DFT results

Compound	Space group	System	Theory	Remark	Result	experiment
Fe4 Ir1 Mn1 Si2	P-4m2, no. 115	-	PBEsol	doubtful	magnetocrystalline anisotropy (positive for an easy axis) -0.164 meV/atom; magnetocrystalline anisotropy per volume (positive for an easy axis) -2.332 MJ/m³	-
Cr2 Ru3 Sn1	P4/mmm, no. 123	-	WC	doubtful	magnetocrystalline anisotropy (positive for an easy axis) 0.059 meV/atom; magnetocrystalline anisotropy per volume (positive for an easy axis) 0.675 MJ/m³; orbital moment of the most magnetic element 0.022 μB	-
manganese dihydride (MnH2)	I4/mmm, no. 139	under 5 GPa	PBEsol	not the ground state; doubtful	magnetocrystalline anisotropy (positive for an easy axis) -0.194 meV/atom; magnetocrystalline anisotropy per volume (positive for an easy axis) -5.690 MJ/m³	-
Co2 Pd1 Pt1	Pmmm, no. 47	-	PBEsol	doubtful	magnetocrystalline anisotropy (positive for an easy axis) 0.428 meV/atom; magnetocrystalline anisotropy per volume (positive for an easy axis) 5.360 MJ/m³	-
Ir1 Ni5	P-62m, no. 189	+1.5% biaxial (0001) strain at constant perpendicular cell length	PBEsol	doubtful	magnetocrystalline anisotropy (positive for an easy axis) 0.140 meV/atom; magnetocrystalline anisotropy per volume (positive for an easy axis) 1.960 MJ/m³; orbital moment of the most magnetic element 0.026 μB	-
Co1 In1 Mn2	F-43m, no. 216	(001) plane strained biaxially by +3.6%	GAM	doubtful	magnetocrystalline anisotropy (positive for an easy axis) 0.091 meV/atom; magnetocrystalline anisotropy per volume (positive for an easy axis) 0.901 MJ/m³; orbital moment of the most magnetic element 0.011 μB; energy relative to the unstrained cell 5.794 meV/atom; mean in-plane stress, positive in tension 2.355 GPa	-
RePd2Co	I4/mmm	on the lattice of MnPd2Co	PBEsol	doubtful	magnetocrystalline anisotropy (positive for an easy axis) 0.035 meV/atom; magnetocrystalline anisotropy per volume (positive for an easy axis) 0.417 MJ/m³	-
Al1 Fe3 Sn2	P6/mmm, no. 191	-	WC	doubtful	magnetocrystalline anisotropy (positive for an easy axis) 0.109 meV/atom; magnetocrystalline anisotropy per volume (positive for an easy axis) 1.061 MJ/m³	-
Co1 Pd4 Zn1	P4/mmm, no. 123	-	PBEsol	doubtful: differences from other cells or methods may come from unequal k-meshes, smearings or other settings	magnetocrystalline anisotropy (positive for an easy axis) -0.061 meV/atom; magnetocrystalline anisotropy per volume (positive for an easy axis) -0.711 MJ/m³	-
As1 Cr1 Pt6	P4/mmm, no. 123	-	PBEsol	doubtful	magnetocrystalline anisotropy (positive for an easy axis) 0.599 meV/atom; magnetocrystalline anisotropy per volume (positive for an easy axis) 6.423 MJ/m³	-
C2 Cr1 La1	Amm2, no. 38	-	PBEsol	-	magnetocrystalline anisotropy (positive for an easy axis) -0.029 meV/atom; magnetocrystalline anisotropy per volume (positive for an easy axis) -0.333 MJ/m³; orbital moment of the most magnetic element -0.009 μB; Poisson's ratio (Hill average) 0.283; longitudinal speed of sound in a polycrystal 6.146 km/s; transverse speed of sound in a polycrystal 3.379 km/s	-
Fe3Pt2	P-3m1	-	PBEsol	doubtful	magnetocrystalline anisotropy (positive for an easy axis) -0.169 meV/atom; magnetocrystalline anisotropy per volume (positive for an easy axis) -1.796 MJ/m³	-
Co1 Fe1 Pd1 Pt1	Pmmm, no. 47	keeping the FeCoPtNi lattice	PBEsol	doubtful	magnetocrystalline anisotropy (positive for an easy axis) 0.708 meV/atom; magnetocrystalline anisotropy per volume (positive for an easy axis) 9.523 MJ/m³	-
iron monostannide (FeSn)	P6/mmm, no. 191	-	PBEsol	doubtful	magnetocrystalline anisotropy (positive for an easy axis) -0.008 meV/atom; magnetocrystalline anisotropy per volume (positive for an easy axis) -0.075 MJ/m³	-
Co1 Pd5	P-6m2, no. 187	+1.6% biaxial (0001) strain at constant perpendicular cell length	PBEsol	doubtful	magnetocrystalline anisotropy (positive for an easy axis) 0.078 meV/atom; magnetocrystalline anisotropy per volume (positive for an easy axis) 0.862 MJ/m³	-
HfFe4Zr	F-43m	-2% uniaxial strain along [001]	LDA	doubtful	magnetocrystalline anisotropy (positive for an easy axis) -0.035 meV/atom; magnetocrystalline anisotropy per volume (positive for an easy axis) -0.430 MJ/m³; orbital moment of the most magnetic element 0.058 μB; energy relative to the unstrained cell 1.807 meV/atom; uniaxial stress, positive in tension -2.564 GPa	-
Ir1 Mn1	P4/mmm, no. 123	(001) plane strained biaxially by +1.5%	PBEsol	doubtful	magnetocrystalline anisotropy (positive for an easy axis) 0.390 meV/atom; magnetocrystalline anisotropy per volume (positive for an easy axis) 4.854 MJ/m³	-
Ni3Pt	P63/mmc	on the lattice of Ni3Fe	LDA	doubtful	magnetocrystalline anisotropy (positive for an easy axis) 0.074 meV/atom; magnetocrystalline anisotropy per volume (positive for an easy axis) 1.158 MJ/m³	-
Ag1 Co1 Ru2	P4/mmm, no. 123	keeping the CoRu2Cu lattice	PBEsol	doubtful	magnetocrystalline anisotropy (positive for an easy axis) -0.023 meV/atom; magnetocrystalline anisotropy per volume (positive for an easy axis) -0.309 MJ/m³	-
Ge2 Mn3 Pb1	P6/mmm, no. 191	-	LDA	doubtful	magnetocrystalline anisotropy (positive for an easy axis) -0.153 meV/atom	-
Os2Co3Ge	P-3m1	-	LDA	doubtful	magnetocrystalline anisotropy (positive for an easy axis) -0.020 meV/atom; magnetocrystalline anisotropy per volume (positive for an easy axis) -0.263 MJ/m³; orbital moment of the most magnetic element 0.004 μB	-
Ag1 Co1 Cu1 Ni1	Pmm2, no. 25	-	LDA	-	magnetocrystalline anisotropy (positive for an easy axis) 0.069 meV/atom; magnetocrystalline anisotropy per volume (positive for an easy axis) 0.932 MJ/m³; orbital moment of the most magnetic element 0.113 μB; Poisson's ratio (Hill average) 0.356; longitudinal speed of sound in a polycrystal 5.246 km/s; transverse speed of sound in a polycrystal 2.484 km/s	-
FeRu2	I4/mmm	-	PBEsol	doubtful	magnetocrystalline anisotropy (positive for an easy axis) -0.050 meV/atom; magnetocrystalline anisotropy per volume (positive for an easy axis) -0.636 MJ/m³	-
CoPt3	P4/mmm	-	WC	doubtful	magnetocrystalline anisotropy (positive for an easy axis) 0.477 meV/atom; magnetocrystalline anisotropy per volume (positive for an easy axis) 5.400 MJ/m³	Co0.25Pt0.75 (alloy, disordered fcc, Fm-3m): magnetic anisotropy constant = 0.25 MJ/m³ (perpendicular anisotropy energy, (111)-textured 200 Å-class film grown at 200 °C on Pt underlayer)
Al1 Mn3	P63/mmc, no. 194	keeping the Mn3Ga lattice	LDA	doubtful	magnetocrystalline anisotropy (positive for an easy axis) -0.073 meV/atom; magnetocrystalline anisotropy per volume (positive for an easy axis) -1.074 MJ/m³; orbital moment of the most magnetic element 0.000 μB	-
Ag1 Ni1 Pd6	P4/mmm, no. 123	under uniaxial strain of +1% in the [001] direction	PBEsol	doubtful: differences from other cells or methods may come from unequal k-meshes, smearings or other settings	magnetocrystalline anisotropy (positive for an easy axis) -0.022 meV/atom; magnetocrystalline anisotropy per volume (positive for an easy axis) -0.246 MJ/m³	-
Al1 Mn1 Pt2	Cmmm, no. 65	+3% biaxial (010) strain at constant perpendicular cell length	rVV10	not the ground state; doubtful	magnetocrystalline anisotropy (positive for an easy axis) -0.296 meV/atom; magnetocrystalline anisotropy per volume (positive for an easy axis) -2.965 MJ/m³	-
Co4Pt5In	P4/mmm	-	LDA	doubtful	magnetocrystalline anisotropy (positive for an easy axis) -0.133 meV/atom; magnetocrystalline anisotropy per volume (positive for an easy axis) -1.584 MJ/m³	-
Cr1 Fe1 Ir2	Pmmm, no. 47	(001) plane strained biaxially by +2%	LDA	doubtful	magnetocrystalline anisotropy (positive for an easy axis) -0.202 meV/atom; magnetocrystalline anisotropy per volume (positive for an easy axis) -2.552 MJ/m³	-
FePt5	Cmmm	-	PBEsol	doubtful	magnetocrystalline anisotropy (positive for an easy axis) -0.186 meV/atom; magnetocrystalline anisotropy per volume (positive for an easy axis) -2.047 MJ/m³	-
Fe5 Ga1 Pb2	I4/mmm, no. 139	-	PBEsol	doubtful	magnetocrystalline anisotropy (positive for an easy axis) -0.455 meV/atom; magnetocrystalline anisotropy per volume (positive for an easy axis) -4.981 MJ/m³	-
Hf5Mn4Fe	P4/mmm	-	PBEsol	doubtful	magnetocrystalline anisotropy (positive for an easy axis) -0.024 meV/atom; magnetocrystalline anisotropy per volume (positive for an easy axis) -0.260 MJ/m³	-